First-principles data

CaPPt3 in P4/nmm by GGA-PBEsol → formation energy -0.88 eV/atom